near-interfacial O vacancy with incorporated hydrogen and fluorine in the all-amorphous SiO2/InGaZnO4 heterostructure (model no. 2), 2.3 Å deep in a-InGaZnO4, measured from interface 1
functional: r2SCAN
remark: one site in one model; the defect moves or rebonds away from this site; an unsure charge correction; a lower structure may be missing; not checked against measurements
binding energy (positive if bound) relative to a free H atom and a free F atom (charge +2 before and after): 6.77 eV
binding energy (positive if bound) relative to a free H atom and a free F atom (Fermi level at the VBM of amorphous InGaZnO4): 6.77 eV
binding energy (positive if bound) relative to a free H atom and a free F atom (Fermi level at mid-gap of amorphous InGaZnO4): 6.77 eV
binding energy (positive if bound) relative to a free H atom and a free F atom (Fermi level at the CBM of amorphous InGaZnO4): 6.77 eV

V_O with H and F added, near the amorphous HfO2/amorphous In2O3 interface, 0.0 Å deep in a-HfO2, measured from interface 1
functional: HSE06
remark: one site in one model; a lower structure may be missing; not checked against measurements
binding energy (positive if bound) relative to a free H atom and a free F atom (charge +2 before and after): 8.61 eV
binding energy (positive if bound) relative to a free H atom and a free F atom (Fermi level at the VBM of amorphous In2O3): 8.61 eV
binding energy (positive if bound) relative to a free H atom and a free F atom (Fermi level at mid-gap of amorphous In2O3): 8.61 eV
binding energy (positive if bound) relative to a free H atom and a free F atom (Fermi level at the CBM of amorphous In2O3): 8.61 eV

V_O with H and F added, near the amorphous Al2O3/amorphous InGaZnO4 interface, 6.4 Å deep in a-InGaZnO4, measured from interface 1
functional: HSE06
remark: one site in one model; the defect moves or rebonds away from this site; a lower structure may be missing; not checked against measurements
binding energy (positive if bound) relative to a free H atom and a free F atom (charge +2 before and after): 6.75 eV
binding energy (positive if bound) relative to a free H atom and a free F atom (Fermi level at the VBM of amorphous InGaZnO4): 6.75 eV
binding energy (positive if bound) relative to a free H atom and a free F atom (Fermi level at mid-gap of amorphous InGaZnO4): 6.75 eV
binding energy (positive if bound) relative to a free H atom and a free F atom (Fermi level at the CBM of amorphous InGaZnO4): 6.75 eV